Calculated properties

Within DFT-r2SCAN, TiAl on AlN(000-1) is found to have a specific interface energy γ$_i$ of 1.67 J/m2.
a largely disordered La/a-ZrO$_2$ stack, interfacial oxygen 4.5 nm⁻² was studied in DFT-r2SCAN (remark: a learned potential made the glass; this method failed its lab check), where its EWF equals 3.582 eV.